DFT results

[HSE06] beta-Si3N4, Sb-on-N substitution, +1 charge state, spin-1/2, at the N site with 3 Si neighbors at an average distance of 1.74 Å, near-Cs symmetry (remark: this charge is never the stable one): net spin on all the N atoms = 0.42 electrons, net spin on all the Sb atoms = 0.36 electrons, net spin on all the Si atoms = 0.21 electrons
[harmonic transition-state theory on RPBE//rev-vdW-DF2] cyclo[CCHCH(O)CH2CH2CH]_ad + O_ad → cyclo[CCCH2CH2CH(O)CH]_ad + OH_ad on the (0001) surface of Ru: log10 of the forward rate constant in s⁻¹ (200 °C, per site at unit coverages) = -1.8, log10 of the forward rate constant in s⁻¹ (300 °C, per site at unit coverages) = 0.8, log10 of the forward rate constant in s⁻¹ (400 °C, per site at unit coverages) = 2.7, log10 of the backward rate constant in s⁻¹ (300 °C, per site at unit coverages) = 5.0
[r2SCAN+rVV10] bare NiAl(110), F atom (bonded to Si, and to Al of the surface; one of 2 alike) of intact adsorbed SiF4, coverage 1.08 per nm² (remark: partly dissociated, with a bond stretched by over 18%): bond length F-Si = 1.93 Å, bond length F-Al (to the surface) = 1.82 Å, height above the adsorbate-free surface's top heavy atom = 2.0 Å
[r2SCAN] cubic AlOs in Pm-3m, native Al interstitial, (Al-Al)_Al dumbbell interstitial, ~⟨110⟩ orientation: relaxation volume (108-site supercell) = 22.7 Å³
[r2SCAN] amorphous In-Ga-Zn oxide (In:Ga:Zn = 5:1:3), O atom (bonded to 2 In and 1 Ga; 2.64 Å from the defect) at an O vacancy holding two H (charge 0; as two H on metals; the missing O was bonded to 2 In and 1 Zn; nearest metals In at 2.1 Å, In at 2.1 Å, Zn at 2.2 Å, In at 3.2 Å and Zn at 3.2 Å) (remark: such values missed their lab check; a learned potential made the glass): quadrupole coupling C_Q of ¹⁷O = 5.32 MHz, field-gradient asymmetry η = 0.48
[LDA] wurtzite AlN with Lu on 8.33% of the cation sites, (0001) film at -2% biaxial strain, one quasi-random Al44Lu4N48 cell, single domain (remark: not checked against measurements): piezoelectric constant e33 = 1.39 C/m², piezoelectric constant e31 = -0.77 C/m², piezoelectric constant e15 = -0.50 C/m², piezoelectric constant e31,f of a clamped film = -1.25 C/m²
[RPBE//rev-vdW-DF2] C6H6 adsorbate layer on the Si termination of C49-TiSi2(021) (axis convention a < c < b), simulation cell of 1.9 nm² in the surface plane (remark: not checked against measurements; at best metastable in rev-vdW-DF2): mean adsorption energy per adsorbate (negative if bound) (2.6 per nm²) = 0.41 eV
[binary-encounter-Bethe (BEB) theory on Hartree-Fock orbitals with an ωB97M-V threshold] gaseous H2O, name: water: peak total electron-impact ionization cross section = 2.36 Å²
[PBE0-D3(BJ)//ωB97X-D3(BJ)] Al(C2H5)3···N2H4 precursor complex on the gas-phase protolysis pathway to Al(NH2NH)(C2H5)2 + C2H6, singlet state (remark: not checked against measurements): enthalpy at 298 K relative to the separated reactants = -106.5 kJ/mol
[PBEsol] W replacing Si at the coincidence heterointerface of the tetragonal polymorph of WSi2, (110) face, and the Ta-terminated (0001) face of WC-prototype TaN, 4:9 surface-cell coincidence at 0.2° rotation, TaN strained by 3.1% and 2.3%, one antisite atom per 0.71 nm² (remark: the same calculation in r2SCAN missed its lab check; an idealized interface, with no sites tried inside the TaN; the conductor would break within itself first): Rice-Wang change in the work of separation per antisite atom (negative if embrittling) (antisite atom on the TaN fracture surface) = 2.59 eV
[r2SCAN] InGaZnO4 (amorphous), In atom (bonded to 6 O at 2.11 to 2.28 Å), non-defective cell, melt-quench realization 5 (remark: such values missed their lab check, which had only other elements; a learned potential made the glass): quadrupole coupling C_Q of ¹¹⁵In = -148 MHz, field-gradient asymmetry η = 0.07
[r2SCAN+rVV10] Sr-doped, O-deficient tetragonal ZrO2 (P42/nmc) with Sr on 6.25% of cation sites and compensating vacancies on 3.12% of O sites, 0% biaxial strain relative to the polar phase's (001) plane, lowest-energy orientation for this phase, one Zr30Sr2O62 SQS cell (remark: not checked against measurements; the tetragonal cell is distorted, and is tetragonal only on average): mean optical permittivity = 4.93
[r2SCAN+rVV10//rev-vdW-DF2] reaction Rh(Me-amd)(CO)2* → Rh(CH3NC(CH2)NCH3)(CO)2* + H* on Si-terminated MnP-type RhSi(011) (axes b < a < c), Me-amd: N,N'-dimethylacetamidinate (remark: the same calculation in rev-vdW-DF2 missed its lab check): activation barrier from the adsorbed reactant = 1.15 eV, energy of the transition state relative to the gas-phase reactant = -2.86 eV
[rev-vdW-DF2//r2SCAN+rVV10] Mo(110) surface carrying 14.3 adsorbed bromine atoms per nm², with no termination before adsorption, removal of one surface atom as MoBr4(g), lateral cell area of 0.84 nm² (remark: not checked against measurements; a rebuilt layer, which a real surface needn't reach; an upper bound): removal energy (at the easiest site found, with any ligands taken from the surface) = -0.22 eV
[HSE06 (relaxed in HSE06)] F on O's site in amorphous In-Ga oxide (In:Ga = 1:5), at an O site originally bonded to Ga at 1.83 Å, Ga at 1.85 Å, In at 2.13 Å, Fermi level at the conduction band minimum, against ½F2 and ½O2 (remark: a learned potential made the glass; not checked against measurements; one site in one model; the ion has left its site, so it's more like an interstitial near a neutral vacancy): formation energy (charge -1) = 0.82 eV
[HSE06] missing O atom near the interface of a HfSiO4 film on Si(001), 0.4 Å inside amorphous HfSiO4 from interface 1 between HfSiO4 and the upper (001) surface of Si, site with 1 Hf + 1 Si coordination (remark: one site in one model): net spin moment (charge state +1) = 1 μB, shortest distance across the vacancy, Si-Hf (charge state +1) = 3.16 Å, largest Hirshfeld spin of one atom, on Si (charge state +1) = 0.34 μB
[DD-r2SCAN] hexagonal La2O3 in P-3m1, Al on La's site next to interstitial O, in its lowest form at each charge (remark: the supercell may bias an open shell's anisotropy; not checked against measurements): lowest principal value of the elastic dipole (positive if it expands the crystal) (charge +1, Fermi level at the valence band top) = -10.9 eV, middle principal value of the elastic dipole (positive if it expands the crystal) (charge +1, Fermi level at the valence band top) = -3.6 eV, highest principal value of the elastic dipole (positive if it expands the crystal) (charge +1, Fermi level at the valence band top) = 6.8 eV
[transition-state theory on r2SCAN+rVV10] OH-terminated amorphous TiO2 (4.1 groups/nm²) bearing O-Ru(PhEt)(Et-chd·H)* formed from Ru(PhEt)(Et-chd) and O-H*, reaction Ru(PhEt)(Et-chd·H)* + H2 → RuH(PhEt)(Et-chd·H)* + H* (with that H on an atom that held the fragment), cell footprint 1.46 nm², gas pressure set to 10 Pa (remark: not checked against measurements; a lower path may exist; one patch of a glass that a learned potential made; the precursor's own reaction is doubtful; with estimated vibrations): log10 of the prefactor of the reaction from the adsorbed state in s⁻¹ (250 °C) = 11.6, log10 of the rate constant of the reaction from the adsorbed state in s⁻¹ (250 °C) = -0.2
[HSE06] hafnium atom replacing molybdenum next to a missing selenium atom in a free-standing 2H-MoSe2 monolayer (remark: such values missed their lab check): transition level above valence band (-1/-2) = 1.58 eV, transition level below conduction band (-1/-2) = 0.40 eV, transition level relative to the vacuum level (-1/-2) = -4.14 eV
[transition-state theory on r2SCAN+rVV10] a-Al2O3 with a surface OH coverage of 7.2 per nm², reaction O-H* + GaMe3 → O-GaMe2* + CH4 (GaMe3 = trimethylgallium), cell footprint 1.11 nm², gas pressure set to 10 Pa (remark: this method missed its lab check on sticking probabilities; includes a surface proton's move; one patch of a glass that a learned potential made; the slab has a lower form): Arrhenius activation energy of the reaction from the adsorbed state (250 °C) = 0.33 eV, log10 of the prefactor of the reaction from the adsorbed state in s⁻¹ (250 °C) = 12.9, log10 of the rate constant of the reaction from the adsorbed state in s⁻¹ (250 °C) = 9.7
[ωB97M-V//ωB97X-D3(BJ)] vapor-phase conversion of In(CH3)3 and SiH2Cl2 into InH(CH3)2 and SiHCl2CH3 by exchange of ligands: Eckart tunneling factor at the highest transition state (100 °C) = 1, Eckart tunneling factor at the highest transition state (200 °C) = 1, Eckart tunneling factor at the highest transition state (300 °C) = 1, Eckart tunneling factor at the highest transition state (400 °C) = 1
[PBE0-D3(BJ) on r2SCAN+rVV10 geometries] SiO2 (amorphous, ordinary density, from bond switching), one H2 molecule, lowest-energy interstitial site of one cell, centre 2.81 Å from the nearest pristine host atom, shortest contact with the host H···O 2.57 Å (remark: not checked against measurements; the glass is a bond-switching model): solution energy (from the free gas, negative if bound) = -0.14 eV
[HSE06-D3(BJ)//r2SCAN+rVV10 with a ωB97M-V cluster correction] otherwise H-covered Si(001)-2×1, reaction SiF4(g) → SiF3* + F* (dissociative adsorption) at the two atoms of one dimer (bare Si and bare Si), 2.36 nm² cell (remark: not checked against measurements): adsorption energy before reaction (negative if bound) = -0.29 eV, reaction energy (from the separated reactants to the product) = -2.03 eV
[rev-vdW-DF2] single fluorine atom substituted into the copper lattice 3.7 Å beneath the (110) face: height of F above the clean surface's top atoms = -3.26 Å, displacement of F from the lattice site = 0.48 Å, distance from F to the nearest Cu = 2.29 Å, Bader charge of F = -0.73 e, largest displacement of a host atom = 0.19 Å
[scalar-relativistic LDA] oxygen–technetium neutral-atom pair in isolation, vs. Ecm, classical scattering on the repulsive part of V(r), lowest state found (remark: not checked against measurements): momentum-transfer cross section (at 100 eV) = 2.41 Å², momentum-transfer cross section (at 300 eV) = 1.54 Å², momentum-transfer cross section (at 1000 eV) = 0.798 Å², momentum-transfer cross section (at 3000 eV) = 0.362 Å²
[HSE06] monoclinic HfO2 in P21/c, W on Hf's site, charge -1, spin 3/2, about C1 symmetry, nucleus: W with 7 O at 2.03 to 2.72 Å, part of the defect and with the most spin (remark: transition-metal guests' couplings missed their lab check; much of the isotropic part may be the PAW potential's error; the PAW potential made test molecules' isotropic parts too large; the orbital term is left out, and may be large; the isotropic part lacks core polarization; in a test radical the isotropic part was over 25% off the all-electron value): principal ¹⁸³W hyperfine value (smallest in size) = -168 MHz, principal ¹⁸³W hyperfine value (middle in size) = -172 MHz, principal ¹⁸³W hyperfine value (largest in size) = -175 MHz
[HSE06 on r2SCAN+rVV10 geometries] freestanding (001)-oriented monoclinic ZrO2 (P21/c) thin film with a thickness of 8 cation layers, pristine surfaces, 2D lattice optimized, areas of the initial as-cut cell (remark: not checked against measurements; the k-mesh can miss a band edge): ionisation energy (mean of both faces) = 8.45 eV, electron affinity (mean of both faces) = 3.14 eV, calculated band gap (counting any surface states) = 5.31 eV
[CCSD(T)//ωB97X-D3(BJ)] vapor-phase HfF3(NH2) splitting into neutral HfF3 and NH2 fragments (remark: not checked against measurements): bond dissociation energy at 0 K = 4.62 eV
[ωB97M-V/SMD//B3LYP-D4 with 12 explicit outer waters plus a DLPNO-CCSD(T) correction found without them] substitution of C2H3N3 for H2O in aqueous [Hg(H2O)6]²⁺ to form [Hg(C2H3N3)(H2O)5]²⁺, ligand, in any protonation state: 1,2,4-triazole (remark: the same calculation in ωB97M-V/SMD missed its lab check; the method's mean absolute error on like measurements is 2.3 log units): log10 of the binding constant at 25 °C = 5.7
[harmonic transition-state theory on r2SCAN+rVV10//rev-vdW-DF2] reaction Ir(Me-amd)* → Ir(CH3NC(CH2)NCH3)* + H* on Si-terminated IrSi(011) (axes b < a < c), Me-amd: N,N'-dimethylacetamidinate (remark: the same calculation in rev-vdW-DF2 missed its lab check on barriers): log10 of the forward rate constant in s⁻¹ (200 °C) = -0.1, log10 of the forward rate constant in s⁻¹ (300 °C) = 2.1, log10 of the forward rate constant in s⁻¹ (400 °C) = 3.6, log10 of the backward rate constant in s⁻¹ (300 °C, per site at unit coverages) = 2.9
[ωB97X-D3(BJ)] gaseous Mo(C4H6)(CO)3⁻, doublet, anion of: (butadiene)tricarbonylmolybdenum: shortest Mo-C distance (center to ligand) = 1.923 Å, longest Mo-C distance (center to ligand) = 2.322 Å, smallest C-Mo-C angle = 88 degrees, largest C-Mo-C angle = 93 degrees, smallest C-Mo-C4H6 angle = 107 degrees, largest C-Mo-C4H6 angle = 132 degrees
[rev-vdW-DF2] Cl-for-Se substitution in a freestanding monolayer of InSe (remark: depends on the cell's size; not checked against measurements): formation energy when neutral (from Cl2 gas and solid Se) = 0.03 eV